1. Rb2SrZrSe4 in P2/m, monoclinic: r2SCAN with spin–orbit coupling SOC-induced valence-band spin splitting 0.00 meV, spin-splitting parameter α of the valence band 0.00 eV Å, CB spin splitting 0.00 meV, CB spin-splitting coefficient α 0.00 eV Å
2. diboron tetrafluoride in P21/c, monoclinic: r2SCAN with spin–orbit coupling SOC-induced valence-band spin splitting 0.00 meV, spin-splitting parameter α of the valence band 0.00 eV Å, CB spin splitting 0.00 meV, CB spin-splitting coefficient α 0.00 eV Å